First-principles data

the reaction CHCH(O)CHC* → CCHCH(C)O* + H* on Ru(0001) was studied in rev-vdW-DF2 (remark: not checked against measurements), where its surface reaction energy ΔE, each adsorbate in its own cell equals -0.27 eV. Within r²SCAN+rVV10, the reaction HCl(g) → HCl(surface, split or whole) on initially bare m-ZrO2(-111) after adsorption of 0.8 HCl/nm² (1.33 nm² cell) (remark: not checked against measurements) is found to have an average reaction energy from zero to this coverage of -2.16 eV. Zn on Ga's site next to Zn on Ga's site in InGaZnO4 (P2/m) (Ga and Zn ordered in rows, charge +1, spin 3/2, about Cs symmetry, nucleus: Zn with 5 O at 1.96 to 2.07 Å, part of the defect, 2.0 Å from the atom with the most spin) was studied in PBEsol on HSE06 geometries (remark: a mean over unlike nuclei or directions), where its ⁶⁷Zn electric quadrupole coupling e²qQ/h equals 3.33 MHz and its integrated spin magnetization in the atom's Voronoi volume equals 0.089 electrons. A C atom (bonded to 3 H and In, and to Hf of the surface) of intact adsorbed InMe3 on hydroxylated monoclinic HfO2(-111) surface (2.3 terminal OH/nm², 2.3 bridging OH/nm²) (coverage 0.76 per nm²) was studied in r²SCAN ΔSCF on r²SCAN+rVV10 geometries (remark: not checked against measurements), where its C 1s core-electron binding energy shift (ΔCEBE) from C attached to 3 H and one In in gaseous Me3In equals -0.90 eV, its initial-state part of the C 1s shift (relative to C bonded to 3 H and In in gaseous InMe3) equals 0.47 eV and its final-state (screening) part of the C 1s shift (relative to C bonded to 3 H and In in gaseous InMe3) equals -1.37 eV. Pca2_1 Hf0.5Zr0.5O2:(Y,Sc) with 6.25% Y and 6.25% Sc on the cation sublattice and 3.12% charge-compensating V_O on the O sublattice (stress-free, one quasi-random Hf14Zr14Y2Sc2O62 cell) was studied in r2SCAN meta-GGA (remark: not checked against measurements; the polar phase is strongly distorted), where its a equals 5.231 Å, its cell parameter b equals 5.085 Å and its c equals 5.112 Å. A Ge atom (bonded to 4 Si at 2.38 to 2.39 Å; 7.3 Å into the Si0.75Ge0.25 from the Si0.75Ge0.25/SiO2 interface at the channel's lower face) in a stack of HfO2/SiO2 dielectric stack on the (001) surface of Si0.75Ge0.25 constrained in plane to the Si lattice constant was studied in r²SCAN ΔSCF on HSE06 geometries (remark: atoms' shifts narrowly missed their lab check; one small model of the interface; the alloy is an ordered stand-in), where its E_B − ⟨E_B⟩ for Ge 2p (average taken inside the Si0.75Ge0.25) equals -0.01 eV. Within r²SCAN-D4/SMD//B3LYP-D4, Zr–O bond cleavage in Zr(OH)2F-OZr(OH)3 (a cluster model of ZrO2) by OH⁻ in aqueous solution (3 further explicit waters, etchant at 1 mol/L, hydrolysis) (remark: this method missed its lab check; the change with temperature is unreliable; the metal has fewer neighbors than in many solids, so may react far more easily than its film; the metal may hold too few waters; ωB97M-V's barriers on metals are below measured ones; forms with a further bridge, which can be much lower, were left out) is found to have a log₁₀(k_TST/s⁻¹) per bond (80 °C, [etchant] = 1 M) of 5.7. Within r2SCAN meta-GGA, the vacancy-vacancy pair (V_O–V_Sc) in cubic scandium oxide (charge -1, on the Sc site with 6 O at 2.08 to 2.16 Å) is found to have a net Bader charge of one scandium atom located 4.0 Å from the centre of the defect of 2.07 e and a net Bader charge of one scandium atom located 4.1 Å from the centre of the defect of 2.07 e.